First-principles data

With r2SCAN, we obtain for BaSiO3 (space group R-3m) (+0.75% biaxial strain in the (0001) plane) an atomic volume of 12.0 A^3/atom.